DFT results

4H-SiC(0001) with H on all other sites, reaction CH3* → CH3(g) (desorption of a radical) at a surface Si atom, co-adsorbed H on an adjacent Si, slab supercell with 0.98 nm² surface area per side
functional: ωB97M-V//r²SCAN+rVV10
remark: not checked against measurements
calculated desorption energy: 4.22 eV